DFT results

According to r²SCAN+rVV10, CaIn2Se4 (Cccm) has a bulk modulus K of 37 GPa. According to r²SCAN+rVV10, LiY3ZnAs4 (R3m) has a mean atomic volume of 22 Å^3/atom. At the Boltzmann equation in r²SCAN level, CsCuGeSe3 (P4cc) (temperature: 300) shows a mean phonon Γ/ω (r2SCAN, 300 K) of 4.8 % and a proportion of the phonon thermal conductivity due to interband tunnelling at 300 K in r2SCAN of 45 %. At the r²SCAN+rVV10 level, Pb4MgSeS4 (C2/m) shows a bulk modulus K of 54 GPa.